DFT results

PBEsol gives the band of the symmetric C-H stretch of CH3 bonded to Al (2 modes per cell) at the reacting site after the step Hf-O-H* + AlMe3 → Hf-O-AlMe2* + CH4 (earlier: HfCl4 binds at O-H and loses Cl as HCl, then H2O replaces the grafted group's Cl with OH, releasing HCl (three times)) on SiO₂(101) (α-cristobalite, 4.9 single silanols/nm²) (cell area 1.6 nm²) (remark: the product may have lower forms) a d_avg of the bonds involved in the stretching mode of 1.106 Å.